DFT results

Calculations on the aqueous cleavage of the Si-O bond of Si(OH)F2-OH by F⁻ with NH4⁺ (3 extra explicit H2O, [preassociated etchant] = 1 M, associative alternative to the lowest-energy path found) with ωB97M-V/C-PCM//B3LYP-D4 (remark: this method missed its lab check) yield a free energy of activation ΔG<sub>act</sub> (25 °C, max. rise from reactants or any prior minimum) of 62.5 kJ/mol.

With r²SCAN+rVV10 on rev-vdW-DF2 geometries, we obtain for an ordered monolayer of the carboxylic acid C3H6O2 (R-COOH → RCOO* + H*, R = ethyl, H* on a surface anion) on clean AlN(10-10) (remark: not checked against measurements; a small difference, which magnifies errors) a ΔE per added molecule (2.59 → 3.24 molecules/nm², ΔE < 0 favorable) of -4.9 eV and a ΔE per added molecule (3.24 → 4.32 molecules/nm², ΔE < 0 favorable) of -2.7 eV.

With r²SCAN + defect scattering theory, we obtain for the V<sub>Al</sub>–O<sub>i</sub> center in Al<sub>8</sub>Mo<sub>3</sub> (C2/m) (Al(4i) vacancy, first neighbor Mo at 2.55 Å, β = 101°) (remark: not checked against measurements; only the initial slope, as a whole at.% may add far less; may not be converged with the cell's size) a direction-averaged residual resistivity per atomic percent in the dilute limit of 3670 μΩ cm per at.%, an a-axis residual resistivity per atomic percent in the dilute limit of 2820 μΩ cm per at.%, a b-axis residual resistivity per atomic percent in the dilute limit of 6100 μΩ cm per at.% and a c-axis residual resistivity per atomic percent in the dilute limit of 2380 μΩ cm per at.%.

Calculations on Nb(110) + 3.3 F/nm² (adsorbed on the bare surface) (0.92 nm^2 surface supercell) with r²SCAN+rVV10 yield a Q<sub>Bader</sub> (mean) of added F bound to 3 Nb of -0.80 e and a r(F-Nb), average bond length for added F atoms bonded to 3 Nb of 2.245 Å.